Formula; Symmetry; System; Functional; Result
ordered AlP0.25As0.5Sb0.25; P-4m2; -; DFT (PBEsol); incompressibility 70 GPa
GeCu2O4; C2/c; +1.2% uniaxial strain along [100]; MACE-MPA-0+D3(BJ) (machine-learned potential); volume per atom 11.1 A^3/atom